DFT results

Q: What does rev-vdW-DF2 give for monoclinic Ga7AlSe20 (Cm)?
A: The net moment is 0.00 μB/atom.

Q: What does DFT-r2SCAN give for tetragonal UFeRh2 (P4/mmm)?
A: The net moment is 0.37 μB/atom.

Q: What does DFT-r2SCAN give for triclinic CsSnSe3 (P-1)?
A: The net moment is 0.00 μB/atom.

Q: What does DFT-r2SCAN give for hexagonal V3GeC2 (P6_3/mmc)?
A: The net moment is 0.00 μB/atom.

Task: estimate the DFT-r2SCAN result for orthorhombic Pd2Sb (Cmc2_1).
Answer: net moment 0.00 μB/atom

Task: estimate the DFT-HSE06 result for monoclinic Al4GeO8 (C2/m).
Answer: net moment 0.00 μB/atom

Q: What does r2SCAN+rVV10 give for triclinic MnIn24As7Te24 (P1)?
A: The net moment is 0.00 μB/atom.

Task: estimate the DFT-r2SCAN result for tetragonal Pr24Mg7Al (P4/mmm) (remark: 4f moments left out).
Answer: net moment 0.00 μB/atom

Q: What does DFT-r2SCAN give for orthorhombic Pd5Al3 (Pbam)?
A: The net moment is 0.00 μB/atom.

Q: What does DFT-PBEsol give for monoclinic Zr8C3N4 (C2/m)?
A: The net moment is 0.00 μB/atom.

Q: What does r2SCAN+rVV10 give for orthorhombic LiBaGe2 (Pnma)?
A: The net moment is 0.00 μB/atom.

Q: What does DFT-r2SCAN give for rhombohedral NaBa3NbO6 (R-3c)?
A: The net moment is 0.00 μB/atom.

Q: What does DFT (LDA) give for tetragonal Ta3B2 (P4/mbm)?
A: The net moment is 0.00 μB/atom.

Task: estimate the DFT-r2SCAN result for hexagonal Ni2MnTe3 (P6_3/mmc).
Answer: net moment 0.00 μB/atom

Q: What does DFT-r2SCAN give for Mg4Ni5Sb4 (R3m)?
A: The net moment is 0.00 μB/atom.

Task: estimate the r2SCAN+rVV10 result for orthorhombic BiCuTe2 (Pnma).
Answer: net moment 0.00 μB/atom

Q: What does HSEsol give for cubic potassium tantalate (Pm-3m)?
A: The net moment is 0.00 μB/atom.

Task: estimate the DFT-r2SCAN result for tetragonal La8InBi5 (I-4).
Answer: net moment 0.27 μB/atom

Q: What does r2SCAN+rVV10 give for tetragonal ThBi2 (P4/nmm)?
A: The net moment is 0.00 μB/atom.

Q: What does r2SCAN+U give for tetragonal MgVO2 (I4_1/amd)?
A: The net moment is 0.00 μB/atom.

Q: What does r2SCAN+rVV10 give for Hg8Cd3FeTe12 (P1)?
A: The net moment is 0.00 μB/atom.

Task: estimate the DFT-r2SCAN result for monoclinic Hf2TaC2 (C2/c).
Answer: net moment 0.00 μB/atom

Task: estimate the DFT-HSE06 result for ilmenite-type zinc metasilicate (R-3).
Answer: net moment 0.00 μB/atom

Q: What does r2SCAN+U give for orthorhombic Mn16O3TeF24 (I222)?
A: The net moment is 0.00 μB/atom.

Q: What does DFT-r2SCAN give for Tb2Hf2O7 pyrochlore (remark: 4f moments left out)?
A: The net moment is 0.00 μB/atom.

Task: estimate the DFT-r2SCAN result for Sc15RhC8 (P3m1).
Answer: net moment 0.01 μB/atom

Q: What does r2SCAN+rVV10 give for tetragonal ScPd5Sn (P4/mmm)?
A: The net moment is 0.00 μB/atom.

Task: estimate the DFT-HSE06 result for tetragonal Cu2InGaS4 (I-42m).
Answer: net moment 0.00 μB/atom

Task: estimate the r2SCANh result for trigonal Mg7Zn4SnO12 (P3m1).
Answer: net moment 0.00 μB/atom

Task: estimate the r2SCAN+rVV10 result for BaCdCl4 (I41/a).
Answer: net moment 0.00 μB/atom

Q: What does DFT-r2SCAN give for triclinic BaCa2Au4 (P-1)?
A: The net moment is 0.00 μB/atom.

Task: estimate the DFT-HSE06 result for orthorhombic Be2AlO2N (Cmc2_1).
Answer: net moment 0.00 μB/atom